Calculations on a Ga atom (bonded to 4 O; 3.09 Å from the defect) at interstitial H (charge -1; as H on metal; nearest metals In at 1.9 Å, In at 2.1 Å, Ga at 3.1 Å, Ga at 3.1 Å and Zn at 3.4 Å) in amorphous InGaZnO4 of low density (5.24 g/cm³) with HSE06 on r2SCAN geometries (remark: such values missed their lab check; a learned potential made the glass; usually not the lowest form at this charge) yield a ⁷¹Ga quadrupole coupling constant (C_Q) of 16.1 MHz.

Calculations on the etch step (*Si)3Si• + CH2F2(g) → (*Si)3SiF + CH2F(g) (the dangling bond taking F from CH2F2) on (111) surface of silicon with every outermost atom terminated by a single hydrogen atom (lateral cell size: 1.15 nm²) with HSE06-D3(BJ)//r2SCAN+rVV10 with a CCSD(T) cluster correction (remark: not checked against measurements) yield an E_ads of the reactant (negative if bound) of -0.15 eV, a relative energy of the separated products (separated reactants = 0) of -0.60 eV, a reaction energy from separated reactants to adsorbed products of -0.75 eV and an E_des of the gaseous product of 0.14 eV.

Calculations on the scission of the Si-N bond of Si(OH)₃-NHSi(OH)₃ (a Si3N4 model cluster) by HF₂⁻ in aqueous solution (microsolvated by 3 extra waters, 1 mol/L etchant, associative route) with LC-ωPBE-D3(BJ)/SMD//B3LYP-D4 (remark: this method missed its lab check; the change with temperature is unreliable; ωB97M-V's Si-N barriers are far below those from measured etch rates) yield a log10 of the per-bond transition state theory rate in s⁻¹ at 80 °C in 1 M etchant of 3.6.

Calculations on a water molecule taken up intact or as two OH groups by an amorphous oxide of indium, gallium and zinc in the atomic ratio 1:2:1 (mean over sites next to voids) with HSE06 (relaxed in HSE06) (remark: a learned potential made the glass; not checked against measurements, and a related check on crystals missed) yield an energy difference ΔE (two hydroxyls minus intact molecule) of -0.54 eV.

Calculations on S on O's site in α-Al2O3 (R-3c) (net spin 1 μB at charge +3 and 0 μB at charge +2, in a metastable form at charge +3) with DD-r2SCAN (remark: one charge is never the lowest (negative U)) yield a trap level Et − Ev (3+/2+) of 1.42 eV and a trap depth Ec − Et (3+/2+) of 8.73 eV.

With HSE06-D3(BJ)//r2SCAN+rVV10, we obtain for the reaction Ru(chd)(CO)3 → Ru(chd)(CO)2* + CO (Ru(chd)(CO)3 = tricarbonyl(1,3-cyclohexadiene)ruthenium) at a full inhibitor layer of (dimethylamino)trimethylsilane (bound by SiMe3(NMe2) + H* → SiC3H9* + C2H7N; 2.8 per nm²), less one molecule per cell, on OH-terminated amorphous SiO₂ (4.1 OH nm⁻²) (1.45 nm² periodic slab model) (remark: not checked against measurements; one patch of a glass that a learned potential made; the slab has a lower form) a transition-state energy referenced to the reactants at infinite separation of 0.98 eV, an activation barrier relative to the adsorbed state of 1.71 eV and a ΔETS = ETS(with inhibitor) − ETS(without inhibitor), best site on each surface of 0.18 eV.

Calculations on the reaction Ru(EtCp)2 → C14H17Ru* + H* (by C-H scission; Ru(EtCp)2 = bis(ethylcyclopentadienyl)ruthenium) at a full inhibitor layer of (dimethylamino)trimethylsilane (bound by SiMe3(NMe2) → SiC5H14N* + ½ H2; 2.0 per nm²) on clean Mo(110) surface (cell footprint 1.54 nm², gas pressure set to 10 Pa) with transition-state theory on rev-vdW-DF2//r2SCAN+rVV10 (remark: not checked against measurements; the inhibitors move aside, over an unknown barrier; with estimated vibrations) yield an Arrhenius parameter Ea for the rate constant from the adsorbed state at 250 °C of 1.13 eV, a decadic logarithm of the rate coefficient in s⁻¹ for reaction out of the adsorbed state at 250 °C of 2.0, a decadic logarithm of the reverse reaction rate constant, k in s⁻¹, at 250 °C of 3.7 and a base-10 logarithm of the reactive sticking coefficient, 250 °C of -10.9.

With r2SCAN+rVV10, we obtain for a bilayer of α-In2Se3-type Ga2Se3 (fourfold side down) in AbBcA BcCaB stacking (stacking listed bottom to top, anions in uppercase) a distance from the top atomic plane of the lower layer to the bottom atomic plane of the upper layer of 3.229 Å and an interlayer breathing mode of rigid layers of 22.0 cm-1.

With B3LYP-D4/C-PCM with no outer waters, we obtain for [GaCl₃(OH)]⁻(aq) (T-4 geometry, singlet spin state) a maximum harmonic frequency ω_max of 3796 cm-1.

With optB88-vdW//rev-vdW-DF2, we obtain for N2 adsorbed on Rh(111) precovered with 9.9 O per nm² (1.01 nm² cell) (remark: the same calculation in rev-vdW-DF2 missed its lab check on clean surfaces; the search may have missed a lower arrangement of the layer; it binds differently on the clean surface) a shift in adsorption energy vs. the clean surface (positive if weaker) of 0.44 eV.

With PBEsol on rescaled r2SCAN geometries, we obtain for a self-supporting film (orientation (100), thickness 0.66 nm) of Nb (No. 229) (number of atomic layers N = 4) (remark: functionals differ widely on its moments) a highest atom-resolved magnetic moment of 0.20 μ_B, a lowest signed atom-resolved magnetic moment (positive along the largest moment) of 0.01 μ_B and a Σμ_i over all atoms in the 4-atom cell of 0.42 μ_B.

With scalar-relativistic PBE0, we obtain for a free pair of neutral tin and tellurium atoms (lowest state found, referenced to the free atoms) (remark: not checked against measurements) a pair potential V(r) at r = 1.4 Å of 53.12 eV, a pair potential V(r) at r = 1.5 Å of 34.74 eV, a pair potential V(r) at r = 1.6 Å of 22.22 eV, a pair potential V(r) at r = 1.8 Å of 7.497 eV, a pair potential V(r) at r = 2 Å of 0.420 eV and a pair potential V(r) at r = 2.2 Å of -2.746 eV.

With PBEsol ΔSCF on r2SCAN+rVV10 geometries, we obtain for a surface Hf atom (bonded to 6 O, and to N of the adsorbate; 3.2 Å below the adsorbate-free surface's top heavy atom) beside intact adsorbed pyridine on amorphous HfO₂ with a surface OH density of 6.7 nm⁻² (surface coverage 0.84 nm⁻²) (remark: its lab check passed, but had no case like this; one small patch, and a learned potential made the glass; less sure for a transition metal in a compound) a ΔEB(Hf 4f7/2) relative to the substrate line of 0.23 eV.

With PBE0-D3(BJ)/SMD//B3LYP-D4, we obtain for the Si-O bond-breaking step in PSG wet etching by aqueous HF (cluster model SiF₃-OPO(OH)₂) (microsolvated by 3 extra waters, 1 mol/L etchant, associative route) (remark: this method missed its lab check) an effective activation Gibbs energy at 25 °C (maximum rise above the lowest preceding minimum, reactants included) of 38.9 kJ/mol and a log10 of the per-bond transition state theory rate in s⁻¹ at 25 °C in 1 M etchant of 6.0.

With PBEsol on HSE06 geometries, we obtain for N on Al's site in wurtzite AlN (P63mc) (charge -2, spin 1, about Cs symmetry, nucleus: N with 1 N at 1.33 Å, part of the defect and with the most spin) an isotropic ¹⁴N hfcc of 19.7 MHz, a dipolar hyperfine coupling T of ¹⁴N (A∥ = A_iso + 2T) of -17.0 MHz, a CQ(¹⁴N) of 0.87 MHz and an atomic spin population (Voronoi partitioning) of 1.231 electrons.

With r²SCAN, we obtain for a Be dopant on a Ga site (Be_Ga) in ordered Ga₀.₁₂₅Al₀.₈₇₅N (No. 8) (ordered alloy) a number of unpaired spins in charge state 0 of 1 and a number of unpaired spins in charge state -1 of 0.0.

With LC-ωPBE-D3(BJ)/SMD//B3LYP-D4 with no outer waters and a literature proton hydration energy, we obtain for the loss of H⁺ from [CeCl(H₂O)₇]²⁺ to form [CeCl(OH)(H₂O)₆]⁺ in aqueous solution (remark: the same calculation in ωB97M-V/SMD missed its lab check; the method's mean absolute error on like measurements is 4.1 log units) a pK_a at 25 °C of 9.9.

Calculations on an O atom (bonded to 2 Ga and 2 Zn at 1.84 to 2.29 Å) in amorphous Ga-Zn oxide (Ga:Zn = 2:1) (defect-free, quenched sample 1) with r2SCAN with semicore states (remark: such values missed their lab check; a learned potential made the glass) yield a NQCC C_Q for ¹⁷O of -3.41 MHz.

Calculations on an O atom (bonded to 4 In; 3.18 Å from the defect) at an O vacancy (charge 0; the missing O was bonded to 3 In; nearest metals In at 1.7 Å, In at 1.8 Å, In at 2.2 Å, In at 3.2 Å and Ga at 3.6 Å) in amorphous 3:1:1 indium-gallium-zinc oxide with r²SCAN (remark: not checked against measurements; a learned potential made the glass; with the core hole its sign may differ) yield an O 1s BE shift (initial state only) vs. mean O BE of the defect-free film of -0.13 eV and an O 1s binding energy shift in the initial-state approximation, relative to the same atom without the defect of -0.05 eV.

With PBEsol on HSE06 geometries, we obtain for interstitial C next to interstitial N in 4H-SiC (P63mc) (4H polytype, charge 0, spin 1/2, about C1 symmetry, nucleus: Si with 4 C at 1.85 to 1.90 Å, 2.76 Å from the atom with the most spin) (remark: this charge is never the stable one) an atomic spin population (Voronoi partitioning) of 0.042 electrons.

Calculations on the gas-phase reaction AsH2Et → AsH + C2H6 with CCSD(T)//PBE0-D3(BJ) (remark: not checked against measurements; the products need a change of spin) yield a one-step enthalpic barrier at 298 K of 202.4 kJ/mol.

Calculations on the gas-phase reaction of a free electron with CF₃CH=CF₂ to produce the negative ion CF₂CHCF₂⁻ and one F atom (parent molecule: 1,1,3,3,3-pentafluoropropene) with B2GP-PLYP-D3(BJ)//ωB97X-D3(BJ) (remark: not checked against measurements) yield a 0 K thermochemical threshold energy of 4.02 eV.

Calculations on wurtzite Ga0.75Sc0.25N with Al on 50% of the cation sites (stress-free, one quasi-random Al24Sc12Ga12N48 cell) with PBEsol (remark: the same calculation in r2SCAN+rVV10 missed its lab check) yield a high-frequency relative permittivity ε∞ perpendicular to c of 5.50 and a high-frequency dielectric constant parallel to the c axis of 5.74.

Calculations on charge-compensated Nd-doped tetragonal HfO₂ (P42/nmc) with Nd on 6.25% of cation sites and vacancies on 1.56% of O sites (polar-phase (111) in-plane lattice, ε∥ = +2%, this phase in its lowest-energy epitaxial orientation, single quasirandom Hf₃₀Nd₂O₆₃ supercell) with r2SCAN+rVV10 (remark: the tetragonal cell is distorted, and is tetragonal only on average) yield a calculated density of 10.125 g cm⁻³ and an effective polar-mode frequency of 245 cm-1.